Calculated properties

orthorhombic BaY2NiO5 [Immm]
functional: HISS
remark: not the ground state
net magnetic moment μ: 0.22 Bohr magnetons per atom

orthorhombic Sr3Pd2Al9 [Immm], Sn_{Al} center (4-fold site), 3.7% Sn substitution
functional: r2SCAN
lattice parameter c: 12.85 Å

tetragonal FeGaAl [I4mm]
functional: MGGAC
hole eff. mass (directional harmonic avg.): 0.277 mₑ

orthorhombic ordered GaP0.2Sb0.8 (100) [Imm2], 8.5 Å thick film
functional: HSE12
EA: 3.67 eV

monoclinic Na2Li2ZrSO3 [Cm]
functional: MACE-MPA-0+D3(BJ) (machine-learned potential)
Debye temperature from elastic constants: 479.9 K

tetragonal FeCo2Ni (110) [P4mm], 3.5 Å thick film
functional: r2SCAN
remark: doubtful: it includes the strain energy of another functional's geometry
surface energy: 2.44 J/m²

monoclinic Cs2Mg2KTlTe4 [Cm]
functional: r2SCAN
electron effective mass m*: 0.70 mₑ

orthorhombic VGaO3 (010) [Cmcm], 12.1 Å thick film
functional: MACE-MPA-0 (machine-learned potential)
remark: not the ground state
surface energy: 0.54 J/m²

monoclinic ordered Cd1.5Zn0.5SnO4 [Pm], neutral V_{Sn} center (site 2 of 2), supercell of 28 atoms
functional: optB88-vdW
total magnetization of the cell: 4 μ_B
maximum site-projected spin moment: 0.769 μ_B

cubic YRu4P12 [Im-3], S_{P} center, 1 in every 24 substituted
functional: PBEsol
mean density of states in a window of roughly ±0.4 eV centred on EF: 0.148 states/eV per atom

tetragonal Hf3Co2Cu [P4/mmm], Cd_{Cu} center, 1 in every 4 substituted
functional: r2SCAN
remark: doubtful: the cells may be in different spin or electronic states, so their differences needn't come from the stated change
substitution energy E_sub: -1.71 eV

triclinic CaSbO4 (110) [P-1], 11.4 Å thick film
functional: TASK
ionization potential: 6.30 eV

BaMoSbO6 [P312], neutral O interstitial, 27-atom cell
functional: PBEsol
mean density of states in a window of roughly ±0.4 eV centred on EF: 0.100 states/eV per atom

orthorhombic PtNi2B [Cmcm]
functional: PBEsol
K0: 254 GPa

orthorhombic ZrCoSi (100) [Pnma], 12.8 Å thick film
functional: r2SCAN+rVV10
surface energy: 2.69 J/m²

α-zinc phosphide [P42/nmc], Co_{Zn} center (site 2 of 3), 1 in every 24 substituted
functional: PBEsol
remark: doubtful: the moment doesn't fit the electron count, so bands are partly filled on this k-mesh
total magnetization of the cell: 1.889 μ_B
maximum site-projected spin moment: 1.220 μ_B

rhombohedral ordered In0.375Al0.625P [R3m], Si_{P} center (site 1 of 8), 1 in every 24 substituted
functional: r2SCAN+SOC
remark: doubtful: it includes the strain energy of another functional's geometry
substitution energy E_sub: 2.24 eV

trigonal Sn2GeSe3 [P3m1]
functional: HSE06
calculated direct gap Eg,dir: 0.414 eV

monoclinic diindium pentatelluride (In2Te5) [C2/m]
functional: r2SCAN+D3(BJ)-ATM
remark: doubtful
hole eff. mass (directional harmonic avg.): 0.312 mₑ

SrGaNbO5 [C2/c]
functional: r2SCAN
volume per atom: 13.7 Å^3/atom

orthorhombic ordered HfS0.5Se1.5 [Pmn21], free-standing 2D crystal, 3 ML
functional: rVV10
remark: doubtful
ionization potential: 5.64 eV

CaHfCu4Al2 [P-6m2]
functional: PBEsol
mean density of states in a window of roughly ±0.4 eV centred on EF: 0.445 states/eV per atom

Au2Ag3Zn6, thin film exposing the (001) face, ca. 10 Å thick, in the ordered crystal's own setting, outermost Au sites occupied by Hg
functional: LDA
work function Φ: 4.71 eV

A15 Ti3Au
functional: vdW-DF-cx
mean density of states in a window of roughly ±0.4 eV centred on EF: 1.122 states/eV per atom

Al4N2PSb [Cm]
functional: r2SCAN
remark: doubtful: the cells may differ in a second way, such as a distortion that only some of them made, so their differences needn't come from the stated change
volume per atom: 16.0 Å^3/atom

monoclinic Pd6SnTe2 [Cm]
functional: rev-vdW-DF2
mean density of states in a window of roughly ±0.4 eV centred on EF: 0.463 states/eV per atom

rhombohedral FeRh4Si2 (0001) [R-3m], 13.3 Å thick film
functional: HSE06
work function Φ: 4.40 eV

orthorhombic Ba2As [Pnma], Sn_{As} center, 1 in every 8 substituted
functional: HSE06
substitution energy E_sub: 0.81 eV

cubic TiNiSb (110) [F-43m], 12.5 Å thick film
functional: HSE06
calculated bandgap: 0.00 eV

orthorhombic Ta2WGe6 [C222]
functional: LDA (VWN)
mean density of states in a window of roughly ±0.4 eV centred on EF: 0.337 states/eV per atom

triclinic ordered Ta0.5Nb0.5C [P-1], neutral V_{Ta} center (site 2 of 2), 32-atom supercell, referenced to the pure elements
functional: HSE06
remark: doubtful: it includes the strain energy of another functional's geometry
defect formation energy: 5.09 eV

tetragonal Mg5RhCu4 [P4/mmm], Al_{Mg} center (site 2 of 3), 1 in every 20 substituted
functional: N12
mean density of states in a window of roughly ±0.4 eV centred on EF: 0.321 states/eV per atom